DFT results

compound, case, theory, remark, result
"monoclinic Hf0.5Zr0.5O2, space group P21/c, doped with antimony (18.8% of cation sites) and containing 4.69% compensating oxygen vacancies", "unstressed, disorder represented by a single Hf13Zr13Sb6O61 quasirandom cell", r2SCAN+rVV10, -, "Q_Bader(Sb), mean 1.99 e; Q_Bader(Hf), mean 2.71 e; Q_Bader(Zr), mean 2.69 e; Q_Bader(O), mean -1.35 e"
charge-compensated Sb-doped tetragonal Hf0.5Zr0.5O2 (P42/nmc) with Sb on 12.5% of cation sites and vacancies on 3.12% of O sites, "unstressed, disorder represented by a single Hf14Zr14Sb4O62 quasirandom cell", r2SCAN+rVV10, "the tetragonal cell is distorted, and is tetragonal only on average", "Q_Bader(Sb), mean 2.00 e; Q_Bader(Hf), mean 2.73 e; Q_Bader(Zr), mean 2.69 e; Q_Bader(O), mean -1.35 e"
tetragonal (P42/nmc) ZrO2 with Sb on 18.8% of the cation sites and compensating vacancies on 4.69% of the O sites, "stress-free, one quasi-random Zr26Sb6O61 cell", r2SCAN+rVV10, "the tetragonal cell is distorted, and is tetragonal only on average", "Q_Bader(Sb), mean 2.00 e; Q_Bader(Zr), mean 2.69 e; Q_Bader(O), mean -1.34 e"
ZrO2 (polar orthorhombic Pca2₁) doped with Sb on 6.25% of the cation sublattice and charge-balanced by vacancies on 1.56% of O sites, "unstressed, disorder represented by a single Zr30Sb2O63 quasirandom cell", r2SCAN+rVV10, -, "Q_Bader(Sb), mean 2.02 e; Q_Bader(Zr), mean 2.69 e; Q_Bader(O), mean -1.34 e"